Crystal & Symmetry & Case & experiment & Functional & Remark & Result \\
\hline
AgAlO$_{8}$SSe & Cm & - & - & hybrid DFT (HSE06) & - & lattice constant a 8.099 Å; lattice constant b 5.177 Å; lattice constant c 7.662 Å; density 3.870 g/cm³; mean distance to the nearest neighbour 1.630 Å \\
lead nickel chloride PbNi$_{2}$Cl$_{6}$ & P-31m & - & - & MACE-MPA-0 (machine-learned potential) & - & elastic constant C44 19.69 GPa; Poisson's ratio (Hill average) 0.313; longitudinal speed of sound in a polycrystal 3.940 km/s; transverse speed of sound in a polycrystal 2.055 km/s; elastic Debye temperature 236.9 K \\
calcium tin oxide Ca$_{2}$SnO$_{4}$ & Pbam & biaxially strained by +3% in the (010) plane, cell otherwise fixed & - & PBEsol+D3(BJ) & doubtful & hole mass (harmonic mean over directions) 1.984 m_e \\
Cu-Ag compound Cu$_{7}$Ag & Fm-3m & constrained to the Pd$_{7}$Ag lattice & - & DFT (r2SCAN) & doubtful & elastic Debye temperature 245.9 K \\
CO$_{2}$Zr$_{6}$ & P-31m & constrained to the Ti$_{6}$CO$_{2}$ lattice & - & mBEEF & - & density of states within about 0.2 eV of the Fermi level 0.763 states/eV per atom \\
MgLa2MoO6 & R-3 & - & - & mBEEF & - & density of states within about 0.2 eV of the Fermi level 0.463 states/eV per atom; spin polarisation near the Fermi level 100 %; largest spin moment on one atom 1.641 μB \\
Kr & Im-3m & - & Kr (solid, Fm-3m): band gap = 11.6 eV (single crystal) & r2SCAN+D3(BJ) & - & computed smallest direct gap 8.073 eV \\
CuAgZnBr4 & P1 & P1 order with 50% unlike pairs & - & DFT (PBEsol) & - & volume 26.3 Å³ per atom \\
C10H10Fe & P21/c & at 3 GPa & - & rVV10 & doubtful & hole mass (harmonic mean over directions) 8.119 m_e \\
tungsten zinc silicide WZnSi$_{2}$ & I-4m2 & - & - & DFT (PBEsol) & without LO-TO splitting & top optical phonon 292 cm⁻¹ \\
Sn3Ge2SiN8 & R3m & - & - & DFT (r2SCAN) & - & lattice constant a 6.063 Å; lattice constant c 14.82 Å; density 6.776 g/cm³; mean distance to the nearest neighbour 1.930 Å \\
Ca2Pd3AgGa4 & P-4m2 & -0.5% biaxial strain in the (001) plane & - & DFT (PBEsol) & doubtful & energy relative to the unstrained cell 0.199 meV/atom \\
MoSe$_{3}$Te$_{3}$W$_{2}$ & P3m1 & - & - & WC & - & density of states within about 0.2 eV of the Fermi level 0.371 states/eV per atom \\
BiOS$_{2}$Sc & P4/nmm & - & - & vdW-DF-cx & - & bulk modulus 80 GPa \\
Ta-Pd-Ir compound Ta$_{3}$PdIr$_{2}$ & P4/mmm & - & - & PBEsol+DMFT & - & computed band gap 0.00 eV \\
iridium aluminum bismuth oxide IrAl$_{2}$BiO$_{8}$ & Cmmm & constrained to the IrIn$_{2}$BiO$_{8}$ lattice & - & DFT (PBEsol) & - & net moment 0.13 μB per atom \\